Simulation summary

In interstitial near the amorphous HfO$_{2}$/amorphous In$_{3}$GaZn$_{2}$O$_{8}$ interface, 5.3 Å into the amorphous HfO2 from interface 1, bonded to 6 O at charge +3, bonded to 1 Hf + 4 O at charge +1
functional: r²SCAN
remark: one site in one model; one charge is only metastable; includes a wider rearrangement of the stack; the defect moves or rebonds away from this site; not converged with the cell's size; the same calculation in HSE06 missed its lab check
E(+2/+1) − E$_{V}$, with E$_{V}$ of amorphous In$_{3}$GaZn$_{2}$O$_{8}$: 1.25 eV